First-principles data

Crystal & Symmetry & Theory & Volume [Å³/atom] \\
\hline
Pr$_7$O$_8$Te$_2$ & R-3m, no. 166 & r2SCAN+D4 & 19.3 \\
TcBa$_2$NaO$_6$ & Fm-3m, no. 225 & vdW-DF-cx & 14.0 \\